DFT results

PtCl2(CO)* → PtCl2* + CO* on Si-terminated PtSi(011) (b < a < c) by RPBE//rev-vdW-DF2 -> forward activation barrier from the adsorbed reactant 1.37 eV
β-Si$_3$N$_4$(0001) termination carrying 6.0 NH$_2$ + 6.0 NH per nm², C atom (in C6H18N3Sn; bonded to 3 H and N; one of 6 alike) of the adsorbed product of the step N-H* + Sn(NMe2)4 → N-Sn(NMe2)3* + HNMe2, 0.67 nm⁻² coverage by PBEsol ΔSCF on r²SCAN+rVV10 geometries (remark: not checked against measurements; the product may have lower forms) -> C 1s BE shift vs. C bonded to 3 H and N in Sn(NMe2)4(g) -0.98 eV
gas-phase reaction MnEt(CO)5 → MnEt(CO)4 + CO by ωB97M(2)//PBE0-D3(BJ) (remark: this method missed its lab check) -> BDE_298 93.6 kJ/mol
amorphous HfO2 with 6.7 OH per nm², reaction TiCl4 → TiCl3* + Cl*, 1.19 nm² cell by HSE06-D3(BJ)//r²SCAN+rVV10 (remark: r2SCAN+rVV10 missed its lab check on barriers; a lower path may exist; a proton moves first, over the path's highest saddle; one patch of a glass that a learned potential made; other bonds change too) -> transition-state energy (relative to the separated reactants, after a proton's move) -1.88 eV
interstitial O in loosely packed, low-density amorphous InGaZnO$_4$ (5.24 g/cm³), site whose relaxed q = 0 state is a peroxy group, bonds in Å: first O to Ga 1.86 and In 2.18, second O to Zn 2.02 and In 2.18 by HSE06 (remark: a learned potential made the glass; not checked against measurements, and a related check on crystals missed; the RPA puts such levels lower in energy; one site in one model) -> (2-/0) CTL below the CBM 0.89 eV
amorphous SiO$_2$ with 4.1 OH/nm², reaction [C4H10O3P]* + Ru(dmbd)(CO)3 → [C4H10O3P]Ru(dmbd)(CO)2* + CO (Ru(dmbd)(CO)3 = tricarbonyl(2,3-dimethylbutadiene)ruthenium) at a full inhibitor layer of butylphosphonic acid (bound by BuPO3H2 + OH* → PC4H10O3* + H2O; 3.4 per nm²), less one molecule per cell,, 1.45 nm² surface unit cell, gas-phase pressure of 10 Pa by transition-state theory on r²SCAN+rVV10 (remark: not checked against measurements; a higher saddle may lie on the way; an unconfirmed saddle; one patch of a glass that a learned potential made; the reference layer relaxed to a lower form; the slab has a lower form; with estimated vibrations) -> activation energy of the reaction from the adsorbed state, from the local Arrhenius slope at 250 °C 1.71 eV, log10 of the prefactor of the reaction from the adsorbed state in s⁻¹ at 250 °C 13.7, log10 of the surface reaction rate constant relative to the adsorbed state, k in s⁻¹, T = 250 °C -2.8, log10 of the back-reaction rate constant in s⁻¹ at 250 °C 11.1, log10 of the reaction probability at 250 °C -14.5
B2 RuGa in Pm$\bar{3}$m, DFT-r2SCAN optimised crystal structure by HSE06 + Boltzmann transport with a constant mean free path (remark: not checked against measurements) -> three-axis average of the transverse orbital MR at a field-mean free path product of 100 T nm 0.42 %, three-axis average of the transverse orbital MR at a field-mean free path product of 1000 T nm 12 %, longitudinal Lorentz-force magnetoresistance Δρ/ρ$_0$ (three-axis mean, B × mean free path = 100 T nm) 0.10 %, longitudinal Lorentz-force magnetoresistance Δρ/ρ$_0$ (three-axis mean, B × mean free path = 1000 T nm) 2.0 %
amorphous Al$_2$O$_3$ with 7.2 OH/nm², reaction O-H* + SiMe(NMe2)3 → O-SiMe(NMe2)2* + HNMe2 (SiMe(NMe2)3 = tris(dimethylamino)(methyl)silane), 1.11 nm² surface unit cell, gas-phase pressure of 10 Pa by transition-state theory on HSE06-D3(BJ)//r²SCAN+rVV10 (remark: r2SCAN+rVV10 missed its lab check on sticking probabilities; a higher saddle may lie on the way; one patch of a glass that a learned potential made; the slab has a lower form) -> log10 of the net rate per site in s⁻¹ at 150 °C, for this reaction in the absence of competing ones -3.0, log10 of the net rate per site in s⁻¹ at 250 °C, for this reaction in the absence of competing ones -3.5, log10 of the net rate per site in s⁻¹ at 350 °C, for this reaction in the absence of competing ones -3.9, log10 of the net rate per site in s⁻¹ at 450 °C, for this reaction in the absence of competing ones -4.1